Simulation summary

compound  space group  case  functional  remark  largest long-lived d-shell local moment in the paramagnetic state [μB]  max. instantaneous d moment [μB]
intermetallic CrAl₃  I4/mmm  under uniaxial strain of +2% in the [001] direction, other dimensions fixed  PBEsol+DMFT  not the ground state  2.096  2.731